First-principles data

tetragonal Ti2VO6 in P42/mnm, #136, neutral vacant Ti site, 36-atom cell, from the pure elements; DFT-HSE06 (remark: doubtful: it includes the strain energy of another functional's geometry); formation energy E_f: 9.89 eV
monoclinic KNa3Ag2SbBi in Pm, #6; DFT-PBEsol (remark: doubtful); direction-averaged optical dielectric constant: 12.54; isotropically averaged refractive index n(λ → ∞): 3.541
Al12GeP7As2Sb2 in P1, close pair; DFT-PBEsol (remark: doubtful: the reference from which the result counts may be unsound); pair binding energy (negative = bound): -0.204 eV
monoclinic MnZn2O3 in Cc, #9, Se-for-O substitution (site 1 of 3), 1 in 18; HLE16; calculated maximum bandgap in the neighbourhood of the Fermi energy: 2.155 eV; calculated electronic gap between occupied and empty levels: 2.155 eV
orthorhombic ZrNiSi in Pnma, #62; MS-B86bl (remark: doubtful: the average over energy may be far from the value at the Fermi level itself, and can even change the other way); density of electronic states g(E) within roughly 0.4 eV on either side of the Fermi level: 0.444 states/eV per atom
cubic WSTe in F-43m, #216, (001) facet, 15.2 Å film; DFT-r2SCAN; WF: 4.75 eV
orthorhombic YSc2RhAl3Si2 in Amm2, #38, neutral vacant Si site, 36-atom cell, from the pure elements; WC (remark: doubtful: it includes the strain energy of another functional's geometry); formation energy E_f: 2.70 eV
tetragonal Ta4FeZn in P4/mcc, #124; DFT-HSE06; density of electronic states g(E) within roughly 0.4 eV on either side of the Fermi level: 0.728 states/eV per atom
tetragonal Ti2V2Ir in I4/mmm, #139, (110) facet, 4.3 Å film; DFT-PBEsol; WF: 4.38 eV
ordered MoS0.5Se0.5Te, neutral vacant Mo site (next to 1 S, 2 Se and 3 Te) in a sheet, 36-atom cell, from the pure elements; r2SCAN+D3(BJ); formation energy E_f: 4.78 eV
Sn3Si3CGe5 in Cm; rVV10; density of electronic states g(E) within roughly 0.4 eV on either side of the Fermi level: 0.066 states/eV per atom
rhombohedral LiLa2FeO6 in R-3, #148, In-for-Fe substitution, 1 in 4; DFT-PBEsol (remark: not the ground state); total magnetization of the cell: 7 Bohr magnetons; maximum site-projected spin moment: 2.210 Bohr magnetons
cubic ScAgCuAl in F-43m, #216, neutral Ag on the Al site, 32-atom cell, from the pure elements; MS-B86bl (remark: doubtful: it includes the strain energy of another functional's geometry); formation energy E_f: 0.85 eV
Rh7Al in Fm-3m, neutral Al vacancy, 32-atom cell; DFT-PBEsol; density of electronic states g(E) within roughly 0.4 eV on either side of the Fermi level: 1.060 states/eV per atom
TaNbWSi6 in Fmm2, neutral Si vacancy (next to 3 Nb, 5 Si, 1 Ta and 1 W), 27-atom cell; DFT-r2SCAN; average outward breathing displacement of the defect's nearest neighbours: 0.020 Å; maximum displacement of a host atom from its unrelaxed position: 0.078 Å
hexagonal Mg3Ga in P-6m2, #187, (11-20) facet, 4.8 Å film; DFT-HSE06 (remark: doubtful: it includes the strain energy of another functional's geometry); surface energy σ: 0.71 J/m²
monoclinic TeS2 in C2, #5, nanosheet, 2 layers; r2SCAN+D4; CBM depth below vacuum: 3.88 eV
monoclinic Sr2Ag2Ge in C2/c, #15, (010) facet, 6.0 Å film; SOGGA (remark: doubtful: it includes the strain energy of another functional's geometry); surface energy σ: 0.77 J/m²
tetragonal Co2HfSi2 in I4/mmm, #139, Mg-for-Co substitution, 1 in 10; DFT-PBEsol; density of electronic states g(E) within roughly 0.4 eV on either side of the Fermi level: 0.553 states/eV per atom
tetragonal Fe3S in I-4, #82; DFT-HSE06; calculated band gap: 0.00 eV
Sr2MnO3F in P4/nmm, (100) surface, 7.6 Å film; r2SCAN+rVV10 (remark: not the ground state); ionization energy: 3.83 eV
triclinic Zn12Sb5As3O24 in P1, #1; DFT-HSE06 (remark: doubtful: it includes the strain energy of another functional's geometry); ΔHf: -1.43 eV atom⁻¹
orthorhombic PbClBr in Pnma, #62; DFT-HSE06; calculated band gap: 4.36 eV
Pd5AuIn3 in P63/mcm, neutral Pd vacancy (11-fold site), 36-atom cell; DFT-PBEsol; density of electronic states g(E) within roughly 0.4 eV on either side of the Fermi level: 0.358 states/eV per atom